ε-Ag3Sn [Pmmn], (100) surface, 9.6 Å film by LDA -> surface energy 1.01 J/m²
3R graphite (C), 2D slab, thickness of 3 layers by LDA (remark: doubtful) -> work function φ 4.51 eV; vs experimental value: C (graphene): work function 4.5 eV (monolayer, pristine, undoped)
Hf5CN4 [I4/m], V(Hf)^0 (next to 2 C and 4 N), periodic cell with 30 atoms by LDA -> DOS within ~0.4 eV of EF 0.223 states/eV per atom
CoNiGeSi (010) [Pmc2_1], film thickness 11.8 Å by PBE -> DOS within ~0.2 eV of EF 0.382 states/eV per atom
Zn4S3Se [P3m1], As(Se) (site 1 of 2), 25% As substitution by PBE -> cell length a 3.879 angstrom, lattice constant c 25.67 angstrom, average bond length at the dopant site (4 nearest neighbors) 2.497 angstrom, relative change in volume per atom -0.135 %
ZrPtSi2 [Pmn2_1] by PBE -> DOS within ~0.2 eV of EF 0.285 states/eV per atom
Pb5S4Se (100) [C2/m], film thickness 6.2 Å by revTPSS -> E_vac − E_CBM 3.89 eV
MgFeF4 [Cmmm] by PBE -> largest on-site spin moment 3.674 μB
B2 GaCo (110) [Pm-3m], film thickness 16.3 Å by MS2 -> work function φ 4.90 eV
L11 NiCu by LDA (remark: doubtful: it includes the strain energy of another functional's geometry) -> ΔHf 0.02 eV atom⁻¹
Zn2SiGeAs4 [I-4], In substituting for Si, 1 in 4 by PBE+D3(BJ) (remark: doubtful: it includes the strain energy of another functional's geometry) -> substitution energy E_sub 0.58 eV
Ta2NbC3 (10-11) [P-62m], film thickness 5.0 Å by r2SCAN (remark: doubtful) -> work function φ 4.75 eV
YScO3 [P3m1], (11-20) surface, 7.1 Å film by PBEsol -> ionization energy 4.56 eV
CuAl3 (111) [Pm-3m], film thickness 9.0 Å by PBEsol -> surface energy 0.89 J/m²
MgCd2Zn2Te5 [Cm] by PBEsol -> cell length a 7.714 angstrom, lattice constant b 4.454 angstrom, lattice constant c 18.49 angstrom
HfZr2CN2 [I4mm] by SevenNet-0 (machine-learned potential) -> V/N 12.4 Å³/atom